{"formula": "Si–N bond-breaking reaction between OH⁻ and a cluster mimicking silicon nitride (Si(NH2)3-NH2) under aqueous conditions", "case": "1 further explicit water, etchant at 1 mol/L, associative path", "xc": "r²SCAN-D4/SMD//B3LYP-D4", "remark": "this method missed its lab check; in ωB97M-V/SMD it lies below a neighboring minimum, so is no barrier from that side; with so few waters the separated reactants lie too high, so the etchant seems too reactive", "TS2 free energy referenced to the free reactants (H-transfer step, T = 25 °C) [kJ mol⁻¹]": 24.3}
{"formula": "the aqueous cleavage of the Si-N bond of Si(NHSiH3)2(NH2)-NHSiH3 (a cluster model of silicon nitride) by HF", "case": "3 further explicit waters, etchant at 1 mol/L, associative path", "xc": "ωB97M-V/C-PCM//B3LYP-D4", "remark": "this method missed its lab check; in ωB97M-V/SMD it lies below a neighboring minimum, so is no barrier from that side", "ΔG(TS2, 2 H transfers) vs. separated reactants at 25 °C [kJ mol⁻¹]": 32.4}
{"formula": "aqueous-phase hydrolytic cleavage of the Si–H bond of Si(OH)3-H with H3O⁺ as the acid", "case": "3 further explicit waters, etchant at 1 mol/L, associative path", "xc": "ωB97M-V/C-PCM//B3LYP-D4", "remark": "this method missed its lab check; in ωB97M-V/SMD it lies below a neighboring minimum, so is no barrier from that side; a structure keeps a stray imaginary mode; probably too high, as the hydronium must stay beside the bond", "TS2 free energy referenced to the free reactants (H-transfer step, T = 25 °C) [kJ mol⁻¹]": 65.1}
{"formula": "wet chemical oxidation of the In-As bond in InAs (cluster model In(OH)2(H2O)-AsH2) by aqueous H2O2", "case": "no further explicit waters, etchant at 1 mol/L, multistep oxidation", "xc": "ωB97M-V/C-PCM//B3LYP-D4", "remark": "this method missed its lab check; in ωB97M-V/SMD it lies below a neighboring minimum, so is no barrier from that side; includes the metal's uptake of water; the metal may hold too few waters", "ΔG(TS2, 2 H transfers) vs. separated reactants at 25 °C [kJ mol⁻¹]": -202.7}
{"formula": "aqueous Si-H bond oxidation of an edge Si(OH)-H on a Si₁₀ cluster model of H-terminated Si(100), by H2O2 (with HCl)", "case": "3 further explicit waters, etchant at 1 mol/L, its parts already together, multistep oxidation", "xc": "LC-ωPBE-D3(BJ)/SMD//B3LYP-D4", "remark": "this method missed its lab check; in ωB97M-V/SMD it lies below a neighboring minimum, so is no barrier from that side", "TS2 free energy referenced to the free reactants (H-transfer step, T = 25 °C) [kJ mol⁻¹]": 37.3}
{"formula": "aqueous-phase Si-N cleavage by HF + H3PO4 in Si(NHSiH3)2F-NHSiH3 (SiN cluster model)", "case": "3 further explicit waters, etchant at 1 mol/L, its parts already together, associative path", "xc": "r²SCAN-D4/SMD//B3LYP-D4", "remark": "this method missed its lab check", "TS2 free energy referenced to the free reactants (H-transfer step, T = 25 °C) [kJ mol⁻¹]": -9.9}
{"formula": "wet-etch step in which aqueous F⁻ breaks the Si-Sn bond of the SiGeSn cluster model SiH2(OH)-SnH3", "case": "3 further explicit waters, etchant at 1 mol/L, associative path", "xc": "r²SCAN-D4/SMD//B3LYP-D4", "remark": "this method missed its lab check; no saddle was found, so a constrained structure stands in for it; in ωB97M-V/SMD it lies below a neighboring minimum, so is no barrier from that side", "G(TS2) − G(separated reactants) for the Si–Sn bond-breaking step at 25 °C [kJ mol⁻¹]": 26.6}
{"formula": "HF2⁻-induced rupture of the Si–Si bond in the model silicon cluster SiH3-SiH3 in water", "case": "2 further explicit waters, etchant at 1 mol/L, associative path", "xc": "r²SCAN-D4/SMD//B3LYP-D4", "remark": "this method missed its lab check; no saddle was found, so a constrained structure stands in for it", "ΔG_TS2 (Si-Si breaking, T = 25 °C, relative to the free reactants) [kJ mol⁻¹]": 98.3}
{"formula": "aqueous cleavage of the Si-O bond of Si(OH)3-OAs(OH)2 (a cluster model of arsenic-doped oxide) by HF with HCl", "case": "3 further explicit waters, etchant at 1 mol/L, its parts already together, associative path", "xc": "LC-ωPBE-D3(BJ)/SMD//B3LYP-D4", "remark": "this method missed its lab check; in ωB97M-V/SMD it lies below a neighboring minimum, so is no barrier from that side", "TS2 free energy referenced to the free reactants (H-transfer step, T = 25 °C) [kJ mol⁻¹]": 31.1, "ΔG‡ for H transfer via TS3 measured from the separated reactants at 25 °C [kJ mol⁻¹]": 33.3}
{"formula": "the aqueous cleavage of the Ge-Ge bond of GeH2(GeH3)-GeH3 (a cluster model of germanium) by water", "case": "4 further explicit waters, in pure water, direct path with no adduct", "xc": "PBE0-D3(BJ)/SMD//B3LYP-D4", "remark": "this method missed its lab check; in ωB97M-V/SMD it lies below a neighboring minimum, so is no barrier from that side", "TS2 free energy referenced to the free reactants (H-transfer step, T = 25 °C) [kJ mol⁻¹]": 153.4}
{"formula": "Si-O bond rupture in Si(OH)2F-OH by HF accompanied by HCl in aqueous solution", "case": "3 further explicit waters, etchant at 1 mol/L, its parts already together, associative path", "xc": "ωB97M-V/SMD//B3LYP-D4", "remark": "this method missed its lab check; in ωB97M-V/SMD it lies below a neighboring minimum, so is no barrier from that side", "TS2 free energy referenced to the free reactants (H-transfer step, T = 25 °C) [kJ mol⁻¹]": 20.8}
{"formula": "aqueous cleavage of the Zn-O bond of Zn(OH)(H2O)2-OZn(OH)(H2O)2 (a cluster model of an oxide of In, Ga, Zn or Sn, such as IGZO or ITO) by NH2OH (by its O)", "case": "3 further explicit waters, etchant at 1 mol/L, a path on which the metal first binds the new group", "xc": "LC-ωPBE-D3(BJ)/SMD//B3LYP-D4", "remark": "this method missed its lab check; includes the metal's uptake of water; the metal may hold too few waters; forms with a further bridge, which can be much lower, were left out", "G(TS2) − G(separated reactants) for the Zn–O bond-breaking step at 25 °C [kJ mol⁻¹]": 22.0, "Gibbs free energy of the product complex relative to the separated reactants at 25 °C [kJ mol⁻¹]": 5.9}
{"formula": "the aqueous cleavage of the Ge-O bond of Ge(OH)3-OGe(OH)3 (a cluster model of GeO2) by HF", "case": "2 further explicit waters, etchant at 1 mol/L, associative path", "xc": "r²SCAN-D4/SMD//B3LYP-D4", "remark": "this method missed its lab check; in ωB97M-V/SMD it lies below a neighboring minimum, so is no barrier from that side", "TS2 free energy referenced to the free reactants (H-transfer step, T = 25 °C) [kJ mol⁻¹]": 3.9}
{"formula": "the aqueous cleavage of the Si-P bond of Si(OH)3-PH2 (a cluster model of phosphorus-doped silicon) by OH⁻", "case": "3 further explicit waters, etchant at 1 mol/L, associative path", "xc": "ωB97M-V/C-PCM//B3LYP-D4", "remark": "this method missed its lab check; in ωB97M-V/SMD it lies below a neighboring minimum, so is no barrier from that side", "G(TS2) − G(separated reactants) for the Si–P bond-breaking step at 25 °C [kJ mol⁻¹]": -1.8}
{"formula": "acid hydrolysis of the Si–C bond in the low-k organosilicate cluster model Si(OH)3-CH3 by aqueous H3O⁺", "case": "2 further explicit waters, etchant at 1 mol/L, dissociative path", "xc": "r²SCAN-D4/SMD//B3LYP-D4", "remark": "this method missed its lab check; in ωB97M-V/SMD it lies below a neighboring minimum, so is no barrier from that side; probably too high, as the hydronium must stay beside the bond", "TS2 free energy referenced to the free reactants (H-transfer step, T = 25 °C) [kJ mol⁻¹]": 120.6}
{"formula": "the aqueous cleavage of the Ge-Si bond of GeH2F-SiH3 (a cluster model of SiGe) by OH⁻", "case": "3 further explicit waters, etchant at 1 mol/L, associative path", "xc": "r²SCAN-D4/SMD//B3LYP-D4", "remark": "this method missed its lab check; no saddle was found, so a constrained structure stands in for it", "G(TS2) − G(separated reactants) for the Ge–Si bond-breaking step at 25 °C [kJ mol⁻¹]": 85.1, "free-energy change at 25 °C on going from the isolated reactants to the third transition state (formation of the Ge-O bond) [kJ mol⁻¹]": 79.7}
{"formula": "wet HF + H3PO4 etching of the Si–O bond in Si(OH)2–O of the cyclic strained-SiO2 model Si(OH)2O(SiH2O), aqueous", "case": "3 further explicit waters, etchant at 1 mol/L, its parts already together, associative path", "xc": "r²SCAN-D4/SMD//B3LYP-D4", "remark": "this method missed its lab check; in ωB97M-V/SMD it lies below a neighboring minimum, so is no barrier from that side", "ΔG(TS2, Si–O cleavage + H transfer) vs. separated reactants at 25 °C [kJ mol⁻¹]": -34.3}
{"formula": "aqueous cleavage of the Si-O bond of Si(OH)2-O in the ring Si(OH)2O(SiH2O) (a cluster model of strained SiO2) by two HF", "case": "3 further explicit waters, etchant at 1 mol/L, its parts already together, associative path", "xc": "LC-ωPBE-D3(BJ)/SMD//B3LYP-D4", "remark": "this method missed its lab check; in ωB97M-V/SMD it lies below a neighboring minimum, so is no barrier from that side", "ΔG‡ of TS2 (Si–O scission with 3 H transfers, 25 °C) measured from the separated reactants [kJ mol⁻¹]": -11.1}
{"formula": "the aqueous cleavage of the Si-Ge bond of Si(GeH3)3-GeH3 (a cluster model of SiGe) by OH⁻ with N(CH3)4⁺", "case": "3 further explicit waters, etchant at 1 mol/L, its parts already together, associative path", "xc": "ωB97M-V/SMD//B3LYP-D4", "remark": "this method missed its lab check; no saddle was found, so a constrained structure stands in for it", "G(TS2) − G(separated reactants) for the Si–Ge bond-breaking step at 25 °C [kJ mol⁻¹]": 40.5}
{"formula": "wet chemical oxidation of the In-P bond in InP (cluster model In(OH)2(H2O)-PH2) by aqueous H2O2", "case": "6 further explicit waters, etchant at 1 mol/L, multistep oxidation", "xc": "ωB97M-V/C-PCM//B3LYP-D4", "remark": "this method missed its lab check; probably too high, as this functional overestimates saddles with a long O-O bond; includes the metal's uptake of water; the metal may hold too few waters", "ΔG(isolated reactants → TS2) at 25 °C (P-O forms while In-P and O-O break in TS2) [kJ mol⁻¹]": 89.3}
{"formula": "NH3-assisted hydrolysis of the Si–O bond in Si(OH)3-OH in water", "case": "3 further explicit waters, etchant at 1 mol/L, associative path", "xc": "r²SCAN-D4/SMD//B3LYP-D4", "remark": "this method missed its lab check; in ωB97M-V/SMD it lies below a neighboring minimum, so is no barrier from that side", "TS2 free energy referenced to the free reactants (H-transfer step, T = 25 °C) [kJ mol⁻¹]": 39.0, "ΔG‡ for H transfer via TS3 measured from the separated reactants at 25 °C [kJ mol⁻¹]": 39.3}
{"formula": "H3PO4-mediated Ta–O bond scission in the Ta2O5 model cluster TaO(OH)2-OTaO(OH)2 in water", "case": "6 further explicit waters, etchant at 1 mol/L, a path on which the metal first binds the new group", "xc": "LC-ωPBE-D3(BJ)/SMD//B3LYP-D4", "remark": "this method missed its lab check; in ωB97M-V/SMD it lies below a neighboring minimum, so is no barrier from that side; includes the metal's uptake of water; the metal may hold too few waters; forms with a further bridge, which can be much lower, were left out", "TS2 free energy referenced to the free reactants (H-transfer step, T = 25 °C) [kJ mol⁻¹]": -124.3, "ΔG‡ for H transfer via TS3 measured from the separated reactants at 25 °C [kJ mol⁻¹]": -96.3}
{"formula": "acidic hydrolytic cleavage of the Ge-Ge linkage in the Ge cluster model GeH(GeH3)2-GeH3 with aqueous H3O⁺", "case": "3 further explicit waters, etchant at 1 mol/L, dissociative path", "xc": "PBE0-D3(BJ)/SMD//B3LYP-D4", "remark": "this method missed its lab check; no saddle was found, so a constrained structure stands in for it", "Gibbs energy at 25 °C of the second transition state, where the germanium–oxygen bond forms, referenced to infinitely separated reactants [kJ mol⁻¹]": 149.6}
{"formula": "B(OH)2-OSi(OH)3 + H3O⁺ acid hydrolysis reaction in water (B-O cleavage, borosilicate glass cluster model)", "case": "2 further explicit waters, etchant at 1 mol/L, associative path", "xc": "LC-ωPBE-D3(BJ)/SMD//B3LYP-D4", "remark": "this method missed its lab check; in ωB97M-V/SMD it lies below a neighboring minimum, so is no barrier from that side; a structure keeps a stray imaginary mode; probably too high, as the hydronium must stay beside the bond", "TS2 free energy referenced to the free reactants (H-transfer step, T = 25 °C) [kJ mol⁻¹]": 58.6}